Simulation summary

adsorbate-free amorphous HfO₂, tetrakis(dimethylamido)hafnium adsorbed on a full inhibitor layer of aniline (bound by aniline → C6H6N* + H*; 1.7 per nm²), surface cell area 1.19 nm², p = 10 Pa
functional: transition-state theory on ωB97M-V//r2SCAN+rVV10
remark: not checked against measurements; one patch of a glass that a learned potential made; with estimated vibrations
log10 of the equilibrium fractional coverage by the intact molecule, ignoring reactions (250 °C): -1.1

amorphous SiO₂ with 4.1 OH/nm², reaction O-H* + HfCl4 → O-HfCl3* + HCl at a full inhibitor layer of phenylphosphonic acid (bound by PhPO3H2 + OH* → PC6H6O3* + H2O; 3.4 per nm²), less one molecule per cell,, 1.45 nm² surface unit cell
functional: r2SCAN+rVV10
remark: not checked against measurements; one patch of a glass that a learned potential made; the slab has a lower form
transition-state energy (relative to the separated reactants): -0.36 eV
activation barrier (from the adsorbed state): 1.51 eV
shift of the transition-state energy by the inhibitor (inhibited less uninhibited surface, each at its best site): 0.37 eV
reaction energy (from the separated reactants to the adsorbed products): -0.42 eV
reaction energy (from the separated reactants to the separated products): -0.64 eV

clean W(110) surface, reaction [C2H6N]* + MoO2Br2 → Br* + [C2H6N]MoO2Br* at a full inhibitor layer of bis(dimethylamino)dimethylsilane (bound by SiMe2(NMe2)2 → SiC4H12N* + C2H6N*; 1.3 per nm²), surface cell area 1.48 nm², p = 10 Pa
functional: transition-state theory on optB88-vdW//r2SCAN+rVV10
remark: not checked against measurements; with estimated vibrations
log10 of the reverse rate constant in s⁻¹ (400 °C): 6.9
log10 of the reaction probability per collision (400 °C): 0.0

clean Ru(0001) surface, reaction HfCp(NMe2)3 → C11H22HfN3* + H* (by C-H scission; HfCp(NMe2)3 = (cyclopentadienyl)tris(dimethylamido)hafnium) at a full inhibitor layer of octylphosphonic acid (bound by OctPO3H2 → PC8H18O3* + ½ H2; 5.7 per nm²), less one molecule per cell,, surface cell area 1.57 nm², p = 10 Pa
functional: transition-state theory on optB88-vdW//r2SCAN+rVV10
remark: not checked against measurements; from a constrained structure, not a true saddle; the final products' energy is unknown; the inhibitors move aside, over an unknown barrier; the reference layer relaxed to a lower form; with estimated vibrations
log10 of the net rate per site in s⁻¹, ignoring competing reactions (150 °C): -80.4
log10 of the net rate per site in s⁻¹, ignoring competing reactions (250 °C): -66.4
log10 of the net rate per site in s⁻¹, ignoring competing reactions (350 °C): -56.8

bare (100) face of TiN, reaction [C6H13S]* + Mo(CO)6 → [C6H13S]Mo(CO)5* + CO at a full inhibitor layer of hexanethiol (bound by HexSH → C6H13S* + ½ H2; 5.6 per nm²), surface cell area 1.78 nm², p = 10 Pa
functional: transition-state theory on r2SCAN+rVV10
remark: not checked against measurements; from a constrained structure, not a true saddle; its electronic state is in doubt; with estimated vibrations
Arrhenius activation energy of the reaction from the adsorbed state (250 °C): 5.80 eV
log10 of the prefactor of the reaction from the adsorbed state in s⁻¹ (250 °C): 10.6
log10 of the rate constant of the reaction from the adsorbed state in s⁻¹ (250 °C): -45.2

clean Cu(111) surface, HfCl4 adsorbed on a full inhibitor layer of benzoic acid (bound by PhCOOH → C7H5O2* + ½ H2; 5.4 per nm²), less one molecule per cell,, 1.48 nm² surface unit cell
functional: transition-state theory on optB88-vdW//r2SCAN+rVV10
remark: not checked against measurements; with estimated vibrations
log10 of the rate constant of molecular desorption in s⁻¹ (150 °C): 12.2